Calculated properties

Ag₂Si in #129 by DFT (LDA) -> cell volume per atom 16 A^3/atom